{"compound": "Cu8Ag", "space_group": "I4/mmm", "method": "r²SCAN", "3d orbital population per Cu atom (occupied states)": 9.8, "occupied Cu 3d band center relative to the Fermi level [eV]": -2.95, "4d orbital population per Ag atom (occupied states)": 9.8, "occupied Ag 4d band center relative to the Fermi level [eV]": -5.25}
{"compound": "β′-Eu2Mo3O12", "method": "r²SCAN", "5d orbital population per Eu atom (occupied states)": 1.1, "occupied Eu 5d band centre relative to the VBM [eV]": -2.85, "4f orbital population per Eu atom (occupied states)": 6.1, "occupied Eu 4f band centre relative to the VBM [eV]": -0.78, "4d orbital population per Mo atom (occupied states)": 3.4, "occupied Mo 4d band centre relative to the VBM [eV]": -3.67}
{"compound": "Co1 Cu1 F5", "space_group": "Immm, orthorhombic", "method": "r2SCAN+U", "3d orbital population per Cu atom (occupied states)": 9.1, "occupied Cu 3d band centre relative to the VBM [eV]": -2.42, "3d orbital population per Co atom (occupied states)": 6.7, "occupied Co 3d band centre relative to the VBM [eV]": -5.08, "2p orbital population per F atom (occupied states)": 5.7, "occupied F 2p band centre relative to the VBM [eV]": -2.99}
{"compound": "Ca3 Cu8 Ga3", "space_group": "C2/m, monoclinic", "method": "r²SCAN", "3d orbital population per Cu atom (occupied states)": 9.8, "occupied Cu 3d band center relative to the Fermi level [eV]": -3.12, "4s orbital population per Ga atom (occupied states)": 1.5, "occupied Ga 4s band center relative to the Fermi level [eV]": -6.41, "4p orbital population per Ga atom (occupied states)": 2.9, "occupied Ga 4p band center relative to the Fermi level [eV]": -2.68}
{"compound": "RbLiU2Se5", "space_group": "I4/mcm", "method": "r2SCAN+rVV10", "4p orbital population per Rb atom (occupied states)": 6.0, "occupied Rb 4p band centre relative to the VBM [eV]": -10.86, "6d orbital population per U atom (occupied states)": 2.4, "5f orbital population per U atom (occupied states)": 2.9, "occupied U 5f band centre relative to the VBM [eV]": -0.88, "4p orbital population per Se atom (occupied states)": 4.6}
{"compound": "Ce3 Cs3 Pu1 Se8", "space_group": "R-3m, rhombohedral", "method": "r2SCAN+rVV10", "5f orbital population per Pu atom (occupied states)": 5.2, "occupied Pu 5f band center relative to the Fermi level [eV]": -1.08, "4p orbital population per Se atom (occupied states)": 4.7, "occupied Se 4p band center relative to the Fermi level [eV]": -2.23}
{"compound": "As2 Co2 Eu1 O8", "space_group": "R-3, rhombohedral", "method": "r2SCAN+U", "4s orbital population per As atom (occupied states)": 0.5, "occupied As 4s band center relative to the Fermi level [eV]": -12.36, "4p orbital population per As atom (occupied states)": 1.2, "occupied As 4p band center relative to the Fermi level [eV]": -8.57, "2p orbital population per O atom (occupied states)": 4.8, "occupied O 2p band center relative to the Fermi level [eV]": -6.24}
{"compound": "Ge1 La4 O1 Sn1", "space_group": "Cmcm, orthorhombic", "method": "r²SCAN", "5d orbital population per La atom (occupied states)": 1.9, "occupied La 5d band center relative to the Fermi level [eV]": -2.02, "4f orbital population per La atom (occupied states)": 0.2, "occupied La 4f band center relative to the Fermi level [eV]": -2.00, "5s orbital population per Sn atom (occupied states)": 1.4, "occupied Sn 5s band center relative to the Fermi level [eV]": -7.01}